Computed values

| Compound | Space group | experiment | Functional | Result |
|---|---|---|---|---|
| BaNi2P4 | I4/mmm | - | DFT (PBEsol) | calculated density 5.23 g/cc; electronic DOS g(E_F) 0.36 per eV per atom |
| (HF)₂(CO₂) | Cm, No. 8 | - | r2SCAN+rVV10 | calculated density 1.59 g/cc; ΔE vs. competing phases 40 meV per atom; E_coh 4.35 eV/atom |
| H₃LiN₄W₂ | R3m, No. 160 | - | vdW-DF3-opt2 | calculated density 8.64 g/cc |
| magnesium tantalum cadmium carbide Mg₆Ta₂CdC | P-3m1, No. 164 | - | DFT (PBEsol) | calculated density 5.50 g/cc; electronic DOS g(E_F) 0.43 per eV per atom |
| lutetium niobium vanadium oxide Lu₄Nb₃VO₁₆ | C2, No. 5 | - | r2SCAN meta-GGA | calculated density 7.55 g/cc; ΔE vs. competing phases 13 meV per atom; E_coh 6.98 eV/atom |
| HK₃OS₄W | Pmn2₁, No. 31 | - | r2SCAN+rVV10 | calculated density 3.06 g/cc; ΔE vs. competing phases -24 meV per atom; E_coh 4.18 eV/atom |
| strontium vanadium oxide SrV₂O₆ | Pnma, No. 62 | - | r2SCAN+rVV10 | calculated density 4.30 g/cc; ΔE vs. competing phases -18 meV per atom; E_coh 6.08 eV/atom |
| intermetallic YPd | Cmcm, No. 63 | - | r2SCAN meta-GGA | calculated density 7.27 g/cc; ΔE vs. competing phases -62 meV per atom; E_coh 5.03 eV/atom; electronic DOS g(E_F) 0.65 per eV per atom |
| Ba₂Br₂O₂Zn | C2/m, No. 12 | - | r2SCAN+rVV10 | calculated density 5.17 g/cc; ΔE vs. competing phases 11 meV per atom; E_coh 4.54 eV/atom |
| BaClN₃ | P2₁/m, No. 11 | - | r2SCAN+rVV10 | calculated density 3.76 g/cc; ΔE vs. competing phases 6 meV per atom; E_coh 4.73 eV/atom |
| lutetium cobalt silicide LuCo₂Si₂ | I4/mmm, No. 139 | - | r2SCAN meta-GGA | calculated density 8.34 g/cc; ΔE vs. competing phases -90 meV per atom; E_coh 5.37 eV/atom; electronic DOS g(E_F) 0.39 per eV per atom |
| F₂K₂O₂Ti | P2₁/m, No. 11 | - | r2SCAN+rVV10 | calculated density 3.16 g/cc; E_coh 5.18 eV/atom |
| barium gallium oxide BaGa₁₂O₁₉ | P6₃mc, No. 186 | - | r2SCAN meta-GGA | calculated density 6.32 g/cc; ΔE vs. competing phases 0 meV per atom; E_coh 4.99 eV/atom |
| scheelite-type NaTcO4 | I41/a | - | r2SCAN meta-GGA | calculated density 3.74 g/cc; ΔE vs. competing phases -143 meV per atom; E_coh 4.89 eV/atom |
| B₄SSc₃ | P-6m2, No. 187 | - | r2SCAN meta-GGA | calculated density 3.70 g/cc; ΔE vs. competing phases 64 meV per atom; E_coh 6.12 eV/atom; electronic DOS g(E_F) 0.35 per eV per atom |
| lithium lanthanum oxide Li₃LaO₃ | P2₁/m, No. 11 | - | r2SCAN meta-GGA | calculated density 4.15 g/cc; ΔE vs. competing phases 111 meV per atom; E_coh 4.93 eV/atom |
| BrLaS | P2₁/c, No. 14 | BrLaS (CeSI type, orthorhombic, Pbca): density = 4.72 g/cm³ (X-ray density) | r2SCAN meta-GGA | calculated density 4.61 g/cc; ΔE vs. competing phases -15 meV per atom; E_coh 5.19 eV/atom |
| ordered Ta₀.₅Nb₀.₅S₂ | P-3m1, No. 164 | - | r2SCAN+rVV10 | calculated density 5.72 g/cc; ΔE vs. competing phases 32 meV per atom; E_coh 5.75 eV/atom; electronic DOS g(E_F) 0.58 per eV per atom |
| B₂CaLaN₂ | Amm2, No. 38 | - | r2SCAN meta-GGA | calculated density 4.66 g/cc; ΔE vs. competing phases 119 meV per atom; E_coh 5.75 eV/atom; electronic DOS g(E_F) 0.24 per eV per atom |
| thallium silver titanium selenide TlAg₃TiSe₄ | P-43m, No. 215 | - | r2SCAN+rVV10 | calculated density 5.85 g/cc; ΔE vs. competing phases 42 meV per atom; E_coh 3.60 eV/atom |
| titanium beryllium germanide Ti₂Be₂Ge | Cmmm, No. 65 | - | r2SCAN meta-GGA | calculated density 4.87 g/cc; ΔE vs. competing phases 109 meV per atom; E_coh 4.56 eV/atom; electronic DOS g(E_F) 0.40 per eV per atom |
| ferroelectric LiTaO3 | R3c | density = 7450 kg/m³ (single crystal, trigonal 3m) | r2SCAN meta-GGA | calculated density 7.45 g/cc; E_coh 6.56 eV/atom |
| strontium gallium silicide SrGa₂Si | Cmcm, No. 63 | - | r2SCAN+rVV10 | calculated density 4.93 g/cc; ΔE vs. competing phases 23 meV per atom; E_coh 3.68 eV/atom; electronic DOS g(E_F) 0.23 per eV per atom |
| O₁₀Si₃SrY₂ | P4/mmm, No. 123 | - | r2SCAN meta-GGA | calculated density 5.02 g/cc; ΔE vs. competing phases 244 meV per atom; E_coh 6.47 eV/atom |